Simulation summary

Crystal, System, Theory, Remark, (+2/0) charge transition level above the VBM of amorphous ZrO₂ [eV]
near-interface oxygen vacancy in a-ZrO₂/a-Al₂O₃, "depth in a-Al₂O₃ = 0.9 Å, relative to interface 1", HISS, one site in one model; includes a wider rearrangement of the stack; a lower structure may be missing; the same calculation in HSE06 missed its lab check, 4.79
an O vacancy near the interface of amorphous ZrO2 on amorphous SiO2, 0.3 Å into the amorphous ZrO2 from interface 1, HISS, one site in one model; a lower structure may be missing; the same calculation in HSE06 missed its lab check, 3.85